Computed values

According to HSE06 hybrid DFT, a carbon-vacancy complex (VGe–CGe) in Ge (at the measured lattice, charge -2, spin 1, about Cs symmetry, nucleus: Ge with 4 Ge at 2.46 to 2.51 Å, 4.92 Å from the atom with the most spin, mean of 2 alike) (remark: the isotropic part lacks core polarization) has a germanium-73 hyperfine tensor eigenvalue closest to zero of -3.30 MHz, an intermediate-magnitude principal value of the ⁷³Ge hyperfine tensor of -3.48 MHz and a principal ⁷³Ge HFCC of greatest magnitude of -4.84 MHz.